Simulation summary

With HSE06 on r2SCAN geometries, we obtain for a Ga atom (bonded to 5 O at 1.84 to 2.11 Å) in a-InGaZnO4 (sample 2, generated by quenching, no defect introduced) (remark: such values missed their lab check; a learned potential made the glass) a ⁷¹Ga quadrupolar coupling constant C_Q of -19.2 MHz.

With r²SCAN, we obtain for a Ga atom (bonded to 4 O; 3.28 Å from the defect) at an O vacancy holding one H (charge +1; as H on metal; the missing O was bonded to 3 Ga; nearest metals Ga at 1.8 Å, Ga at 1.8 Å, Ga at 2.6 Å, Ga at 3.1 Å and Ga at 3.4 Å) in a-Ga2O3 (remark: such values missed their lab check; a learned potential made the glass) a ⁷¹Ga quadrupolar coupling constant C_Q of 22.5 MHz and a η (EFG) of 0.68.